DFT results

one W atom adsorbed on 6% biaxially tensile-strained free-standing pristine monolayer h-BN by RPBE on r2SCAN+rVV10 geometries (remark: not checked against measurements; assumes that the spin changes freely) -> barrier to pass through the sheet from where it lands 2.20 eV
one Na atom on free-standing monolayer 1H-MoSe2 with two neighbouring empty Se columns by HSE06+rVV10 on r2SCAN+rVV10 geometries (remark: not checked against measurements) -> barrier to pass through the sheet from where it lands 1.59 eV
Sb adatom on free-standing 1L 1H-WS2 with a V_W + 3V_S defect complex of adjacent sites, cut from the upper face by HSE06+rVV10 on r2SCAN+rVV10 geometries (remark: not checked against measurements; leaving the opening costs more) -> barrier to pass through the sheet from where it lands (from above) 1.45 eV, barrier to pass through the sheet from where it lands (from below) 1.30 eV
one Bi atom on free-standing monolayer 1H-MoSe2 with a vacancy of one Mo and all its six Se neighbours by r2SCAN+rVV10 (remark: not checked against measurements; the empty opening is metastable; the atom falls into the opening, which then holds it; leaving the opening costs more) -> barrier to pass through the sheet from where it lands 0.00 eV